First-principles data

Task: estimate the HSE result for TlY2AsSe2 (space group R-3m, No. 166).
Answer: computed energy band gap 0.41 eV

Task: estimate the r²SCAN result for La2Th3P5 (space group I4/mmm).
Answer: computed energy band gap 0.00 eV

As measured, CsAu (Pm-3m) has an optical gap of 2.5 eV (strong excitonic absorption threshold, weaker absorption at lower energies, optical absorption).
Q: What does GW (G0W0 from r2SCAN) give for CsCl-type CsAu (start: r²SCAN)?
A: The computed energy band gap is 2.43 eV.

Task: estimate the HSE result for Cs2MgHgF6 (space group Fm-3m, No. 225).
Answer: computed energy band gap 5.15 eV

Task: estimate the HSE result for ZrTiN2Cl2 (space group P2_1/m, No. 11).
Answer: computed energy band gap 2.18 eV

Q: What does HSE give for AcTh2PS4 (space group P212121)?
A: The computed energy band gap is 1.37 eV.

Q: What does r2SCANh give for ZnBeGe2N4 (space group Pmm2, No. 25)?
A: The computed energy band gap is 3.22 eV.

Q: What does HSE give for TaNBr2 (space group P2_1/m, No. 11)?
A: The computed energy band gap is 2.79 eV.

Q: What does HSE give for ZrTeI2 (space group C2/m, No. 12)?
A: The computed energy band gap is 1.28 eV.

Task: estimate the GGA-PBE result for Ti6RhZn (space group Pm-3, No. 200).
Answer: computed energy band gap 0.00 eV

Experiment gives Ga2O3 (R-3c) a band gap of 5.1 eV (α, corundum).
Task: estimate the HSE result for α-Ga2O3 (space group R-3c, No. 167).
Answer: computed energy band gap 4.70 eV

Q: What does r2SCAN+U+rVV10 give for BaCaCo2O5 (space group P4/nbm, No. 125)?
A: The computed energy band gap is 1.55 eV.

Q: What does HSE give for CdGaAlTe4 (space group I-4, No. 82)?
A: The computed energy band gap is 2.07 eV.

Q: What does HSE give for LiLu3O5 (space group P-3, No. 147)?
A: The computed energy band gap is 5.88 eV.

Task: estimate the HSE result for Cs2PdBr4 (space group P4/mmm, No. 123).
Answer: computed energy band gap 2.86 eV

Task: estimate the r2SCAN+rVV10 result for NaCr2O4 (space group P2_1/m, No. 11).
Answer: computed energy band gap 0.00 eV